Relaxed structures from a DFT study of these cases:
- the Ni-O pair (Ni on Mo's site and interstitial O) in Mo (Im-3m); 108-site supercell
- Ni on Mo's site in Mo (Im-3m); 108-site supercell
- interstitial O in Mo (Im-3m); 108-site supercell

They can include metastable forms, forms that only their symmetry keeps from distorting, and reference structures, such as a clean host or a free molecule. Many lattices were held, and may come from another functional. Learned potentials proposed many of the starting structures, and made any amorphous part.

A supercell with Ni in place of Mo and interstitial O (107 Mo, 1 Ni and 1 O atoms), relaxed in r2SCAN:
109
Lattice="0 -9.4647 -9.4647 9.4647 -9.4647 0 -9.4647 -9.4647 0" pbc="T T T"
Mo 3.143 -25.237 -9.463
Mo 3.17 -15.771 -9.462
Mo -3.131 -25.214 -9.447
Mo -0.018 -25.215 -9.447
O -1.561 -25.083 -7.903
Mo 1.572 -23.627 -7.887
Ni -1.614 -23.13 -7.851
Mo -4.735 -20.499 -7.886
Mo -1.58 -20.501 -7.885
Mo 1.578 -20.5 -7.887
Mo 4.73 -20.52 -7.887
Mo 7.888 -17.612 -7.888
Mo -7.887 -17.363 -7.887
Mo -1.577 -17.356 -7.888
Mo 4.735 -17.36 -7.887
Mo -4.736 -17.35 -7.887
Mo 1.581 -17.35 -7.887
Mo -4.742 -14.205 -7.888
Mo -1.577 -14.226 -7.888
Mo 1.589 -14.206 -7.888
Mo 4.744 -14.16 -7.887
Mo -1.577 -11.127 -7.887
Mo 1.58 -11.056 -7.887
Mo -0.017 -25.214 -6.333
Mo 0.038 -22.056 -6.278
Mo -6.31 -18.923 -6.31
Mo -3.156 -18.916 -6.309
Mo 0 -18.919 -6.309
Mo 3.155 -18.924 -6.31
Mo -6.322 -15.772 -6.312
Mo -3.159 -15.774 -6.306
Mo 0.005 -15.775 -6.306
Mo 3.169 -15.771 -6.313
Mo 6.331 -15.75 -6.331
Mo -6.302 -12.615 -6.306
Mo -3.156 -12.635 -6.309
Mo 0.001 -12.635 -6.308
Mo 3.146 -12.615 -6.305
Mo 6.266 -12.583 -6.266
Mo -3.165 -9.493 -6.299
Mo 0.01 -9.493 -6.299
Mo -1.578 -20.499 -4.73
Mo 1.583 -20.497 -4.726
Mo 1.585 -17.35 -4.725
Mo -4.74 -17.35 -4.725
Mo -1.577 -17.35 -4.729
Mo 4.742 -17.336 -4.742
Mo -7.894 -14.197 -4.741
Mo -4.738 -14.2 -4.727
Mo -1.577 -14.205 -4.723
Mo 1.583 -14.201 -4.727
Mo 4.739 -14.196 -4.739
Mo 7.887 -14.16 -4.744
Mo -1.578 -11.055 -4.73
Mo -4.741 -11.04 -4.724
Mo 1.585 -11.041 -4.723
Mo 4.724 -11.03 -4.724
Mo -1.578 -7.896 -4.735
Mo 1.568 -7.872 -4.741
Mo -3.155 -18.923 -3.154
Mo 0 -18.924 -3.155
Mo 3.155 -18.926 -3.155
Mo -6.31 -15.767 -3.155
Mo 3.155 -15.767 -3.155
Mo 6.313 -15.771 -3.169
Mo -6.31 -12.613 -3.155
Mo -3.159 -12.615 -3.163
Mo 0.004 -12.616 -3.161
Mo 3.154 -12.613 -3.154
Mo -3.155 -9.459 -3.155
Mo 0 -9.459 -3.154
Mo 3.155 -9.461 -3.155
Mo -0.003 -6.307 -3.17
Mo -3.152 -15.772 -3.143
Mo -0.002 -15.772 -3.143
Mo 6.305 -12.615 -3.146
Mo 0.004 -3.151 -3.149
Mo -1.577 -17.363 -1.577
Mo 1.569 -17.337 -1.569
Mo -4.724 -14.197 -1.57
Mo -1.577 -14.162 -1.572
Mo 1.569 -14.198 -1.569
Mo 4.727 -14.201 -1.583
Mo 7.887 -11.056 -1.58
Mo -7.879 -11.041 -1.586
Mo -4.739 -11.033 -1.583
Mo -1.578 -11.035 -1.578
Mo 1.581 -11.035 -1.581
Mo 4.723 -11.041 -1.585
Mo -4.74 -7.886 -1.585
Mo -1.577 -7.885 -1.581
Mo 1.585 -7.887 -1.585
Mo 4.741 -7.872 -1.568
Mo -1.577 -4.741 -1.589
Mo 1.584 -4.736 -1.584
Mo -3.187 -12.591 -0.038
Mo 0.028 -12.598 -0.028
Mo 3.161 -12.616 -0.004
Mo -6.309 -9.459 0
Mo -3.155 -9.455 0
Mo 0 -9.457 0
Mo 3.154 -9.459 0
Mo 6.299 -9.493 -0.01
Mo -3.159 -6.31 -0.005
Mo 0.005 -6.312 -0.005
Mo -3.157 -3.17 -0.001
Mo 0.002 -3.171 -0.002
Mo 3.149 -3.151 -0.004
Mo 0.011 -0.029 -0.011

A supercell with Ni in place of Mo and interstitial O (107 Mo, 1 Ni and 1 O atoms), relaxed in r2SCAN:
109
Lattice="0 -9.4647 -9.4647 9.4647 -9.4647 0 -9.4647 -9.4647 0" pbc="T T T"
Mo 3.141 -25.239 -9.455
Mo 3.15 -22.081 -9.462
Mo -6.317 -18.936 -9.457
Mo -3.155 -18.944 -9.455
Mo 0.003 -18.934 -9.462
Mo 9.458 -18.923 -9.455
Mo 0.005 -15.774 -9.458
Mo -3.155 -12.615 -9.458
Mo 0.008 -12.611 -9.458
Mo 3.162 -12.626 -9.455
Mo -3.158 -15.777 -9.436
Mo 1.524 -23.66 -7.887
Ni -1.374 -23.459 -7.887
Mo -1.575 -20.56 -7.887
Mo -4.721 -20.524 -7.887
Mo 1.571 -20.514 -7.887
Mo 4.728 -20.507 -7.887
Mo -4.738 -17.358 -7.887
Mo -1.576 -17.371 -7.887
Mo 1.577 -17.356 -7.887
Mo 4.684 -17.4 -7.887
Mo -7.905 -17.34 -7.887
Mo 7.889 -17.311 -7.887
O 6.137 -15.947 -7.887
Mo -4.752 -14.196 -7.887
Mo -1.577 -14.196 -7.887
Mo 1.593 -14.202 -7.887
Mo 4.773 -14.195 -7.887
Mo -1.583 -11.026 -7.887
Mo 1.58 -11.039 -7.887
Mo 0.016 -22.069 -6.278
Mo 3.15 -22.081 -6.312
Mo -3.155 -18.944 -6.319
Mo 0.003 -18.934 -6.312
Mo 3.148 -18.936 -6.31
Mo -6.324 -15.774 -6.319
Mo -3.158 -15.777 -6.339
Mo 0.005 -15.774 -6.317
Mo 3.139 -15.774 -6.284
Mo -3.155 -12.615 -6.317
Mo 0.008 -12.611 -6.316
Mo 3.162 -12.626 -6.32
Mo 6.303 -12.631 -6.299
Mo -3.154 -9.481 -6.284
Mo -0.006 -9.458 -6.32
Mo 3.148 -9.471 -6.317
Mo -0.012 -6.317 -6.299
Mo 6.331 -15.753 -5.976
Mo -4.738 -17.358 -4.754
Mo -1.572 -17.356 -4.755
Mo -4.737 -14.192 -4.755
Mo -1.57 -20.509 -4.733
Mo 1.582 -20.503 -4.724
Mo 1.582 -17.354 -4.73
Mo 4.73 -17.355 -4.699
Mo -7.889 -14.19 -4.733
Mo -1.572 -14.191 -4.748
Mo 1.581 -14.192 -4.735
Mo 4.725 -14.181 -4.689
Mo 7.907 -14.177 -4.712
Mo -4.734 -11.038 -4.73
Mo -1.572 -11.039 -4.735
Mo 1.582 -11.038 -4.73
Mo 4.735 -11.042 -4.736
Mo -1.561 -7.894 -4.689
Mo 1.578 -7.885 -4.736
Mo -3.157 -15.776 -3.266
Mo -3.153 -18.936 -3.177
Mo 0.003 -18.934 -3.157
Mo -6.316 -15.773 -3.177
Mo 0.004 -15.773 -3.174
Mo -6.314 -12.616 -3.157
Mo -3.153 -12.615 -3.174
Mo 0.009 -12.61 -3.168
Mo 3.151 -12.616 -3.153
Mo 0.003 -9.469 -3.153
Mo 3.149 -9.471 -3.161
Mo 3.149 -15.773 -3.133
Mo -9.455 -12.61 -3.142
Mo 6.311 -12.615 -3.136
Mo -6.316 -9.471 -3.148
Mo -3.153 -9.471 -3.133
Mo 0.004 -6.308 -3.136
Mo -3.157 -6.311 -3.044
Mo -1.561 -17.359 -1.621
Mo 1.578 -17.349 -1.574
Mo -4.739 -14.181 -1.621
Mo -1.557 -14.177 -1.597
Mo 1.575 -14.19 -1.576
Mo 4.728 -14.192 -1.555
Mo -7.883 -11.038 -1.579
Mo -4.73 -11.042 -1.574
Mo -1.57 -11.044 -1.576
Mo 1.582 -11.038 -1.586
Mo 4.73 -11.038 -1.58
Mo 7.893 -11.039 -1.575
Mo -4.738 -7.893 -1.556
Mo -1.572 -7.891 -1.555
Mo 1.582 -7.889 -1.58
Mo 4.73 -7.89 -1.611
Mo -1.572 -4.727 -1.562
Mo 1.581 -4.727 -1.575
Mo -3.134 -15.753 -0.334
Mo -0.012 -15.782 -0.011
Mo -3.162 -12.631 -0.011
Mo 0.016 -12.604 -0.032
Mo 3.148 -9.471 0
Mo 6.31 -9.481 -0.026
Mo 3.139 -6.309 -0.026
